Simulation summary

At the r2SCAN with spin-orbit coupling, ΔSCF scaled to measurement level, Cs₂LiScBr₆ (space group R3̄m) (ion: Bi3+) shows a Bi³⁺ A-band absorption energy of 3.26 eV.

According to r2SCAN+rVV10, YBiO₄ (space group C2/c) has a formation energy from the elements of -2.28 eV per atom.

At the r2SCAN level, SnS (dopant: Tl, doping density: 10^20.03/cm³, growth: 700 °C at anion share 1) shows a log10 of the hole concentration in cm⁻³ of 20.45 and a log10 of the compensating charge density in e/cm³ of 16.52.

According to PBE activation and segregation energies in a Korhonen-type stress, solute and void model, copper–zirconium alloy (Zr content: 0.15%, grain size: 160 nm, boundary type: Σ5(310)) has a log10 hours to failure of 6.40.

According to DFT-r2SCAN, a La₇Ni₉(110) slab (space group Pm3̄m) (alternative termination, non-spin-polarized) (remark: perhaps lowered by a distortion) has a surface energy per unit area of 0.81 J/m².

According to DFT-r2SCAN, SiO2: α-quartz with 1 C, 1 Na and 1 O added, in charge state +1, structure f7f709 has a ΔE vs. initial structure of -0.19 eV.

At the PBEsol level, HfO2: monoclinic HfO2 with 4 O added, structure 067565 shows a ΔE vs. initial structure of -0.50 eV.

According to DFT-r2SCAN, descloizite (lead zinc vanadate hydroxide) has an atomic volume of 12.0 Å3/atom.

At the HSE06, with the vacuum from r2SCAN+rVV10 level, the (010) surface of TlInO2Cl2 (space group P2/c) shows an ionisation energy calculated with HSE06 of 8.54 eV and an EA (HSE06, most stable surface) of 5.86 eV.

According to HSE (33% exact exchange) defect energies in mass action, GaAs doped to 10^17.85 cm⁻³ with germanium, grown at 1000 °C in 10^−3.5 bar of hydrogen with the anion chemical potential a fraction 0 of the way from the anion-poor to the anion-rich limit, and subsequently annealed at 350 °C has a log10 of the hole concentration in cm⁻³ of 17.67 and a log10 of the compensating charge density in e/cm³ of 13.89.

At the r2SCAN+rVV10 level, AgPb₄O₄Cl (space group P4/n) shows a crystal density of 8.27 g/cm3, a decomposition energy ΔEd (compound minus competing phases) of 11 meV atom⁻¹ and an atomization energy per atom of 3.99 eV per atom.

According to PBE, Ag(100)|MgO|NiO|ZnO at −1.3% strain has a work function Φ of 3.50 eV, an ordering energy of 197 meV and a work of separation per unit area of 0.379 J/m².

According to DFT-r2SCAN, TiBH (space group Cmcm) has a formation energy from the elements of -0.74 eV per atom.

At the r2SCAN+rVV10 level, Rb₅TeCl₃ (space group Cmcm) shows a decomposition energy ΔEd (compound minus competing phases) of 41 meV atom⁻¹.

At the RPBE level, a ThNiBeC(110) slab (space group P4/nmm) shows an adsorption energy of atomic carbon at the GGA-RPBE level of 1.77 eV.

According to DFT-HSE06, ZnSnF₄ (space group P1̄) has a computed lowest direct bandgap of 4.27 eV.

According to r2SCAN+rVV10, a Ca₃La₈N₉H₂(401) slab (space group C2/m) has a surface energy per unit area of 0.88 J/m².

At the PET-MAD level, a LaNi₄Cu(101̄0) slab (space group P6̄m2) shows an ETS for N₂ dissociation (relaxed and evaluated with an ML potential) of 0.33 eV, a MLIP molecular adsorption energy of N₂ (MLIP-relaxed structures) of -1.67 eV and a N₂ dissociation final-state energy EFS (adjacent fragments, ML potential energies and geometries) of -0.94 eV.

According to DFT-r2SCAN, MgAl6SiC4O4 (space group P3m1) has a computed lowest direct bandgap of 2.21 eV.

At the r2SCAN+rVV10 level, Cs2CaBr4 (space group I4/mmm) shows a crystal density of 3.68 g/cm3, a decomposition energy ΔEd (compound minus competing phases) of 8 meV atom⁻¹ and an atomization energy per atom of 3.58 eV per atom.

According to DFT-r2SCAN, the (101) surface of CaSi2 (space group I41/amd) has a work function φ of 2.72 eV.

According to r2SCAN+rVV10, Li₂PtBi (space group F4̄3m) has a crystal density of 10.23 g/cm3, a decomposition energy ΔEd (compound minus competing phases) of 1 meV atom⁻¹, an atomization energy per atom of 3.52 eV per atom and a N(EF) of 0.30 per eV per atom.

At the r2SCAN+rVV10 level, Th₂RuSnGe₂ (space group Imm2) shows an atomic volume of 23.2 Å3/atom.

At the DD-r2SCANH level, B₂S₂O₉ (space group C2) shows a computed band gap of 11.67 eV.